Calculated properties

r2SCAN meta-GGA gives Ca2Pd3Ge (R-3m) a mean Bader basin volume V_Bader of Ca of 13.5 Å3, a mean Bader basin volume V_Bader of Pd of 21.9 Å3 and a mean Bader basin volume V_Bader of Ge of 19.5 Å3.
r2SCAN meta-GGA gives CoB (cobalt monoboride) (#63) a mean Bader basin volume V_Bader of Co of 8.7 Å3 and a mean Bader basin volume V_Bader of B of 6.5 Å3.
r²SCAN+rVV10 gives VNbS4 (#35) a mean Bader basin volume V_Bader of Nb of 12.1 Å3, a mean Bader basin volume V_Bader of V of 9.3 Å3 and a mean Bader basin volume V_Bader of S of 23.2 Å3.
r2SCAN meta-GGA predicts that TiNi2Pd3 (Cmmm) has a mean Bader basin volume V_Bader of Ti of 9.1 Å3, a mean Bader basin volume V_Bader of Ni of 11.8 Å3 and a mean Bader basin volume V_Bader of Pd of 16.0 Å3.
r²SCAN+rVV10 gives PdSO3 (palladium sulfite) (#12) a mean Bader basin volume V_Bader of Pd of 17.4 Å3, a mean Bader basin volume V_Bader of S of 12.2 Å3 and a mean Bader basin volume V_Bader of O of 13.2 Å3.
r2SCAN meta-GGA predicts that MnZn3S4 (#215) has a mean Bader basin volume V_Bader of Zn of 13.2 Å3, a mean Bader basin volume V_Bader of Mn of 13.9 Å3 and a mean Bader basin volume V_Bader of S of 26.9 Å3.
r2SCAN meta-GGA predicts that La4Ge5Si2 (#10) has a mean Bader basin volume V_Bader of La of 23.3 Å3, a mean Bader basin volume V_Bader of Ge of 25.1 Å3 and a mean Bader basin volume V_Bader of Si of 21.9 Å3.
r²SCAN+rVV10 predicts that NpI3Cl (#63) has a mean Bader basin volume V_Bader of Np of 20.8 Å3, a mean Bader basin volume V_Bader of I of 49.5 Å3 and a mean Bader basin volume V_Bader of Cl of 34.3 Å3.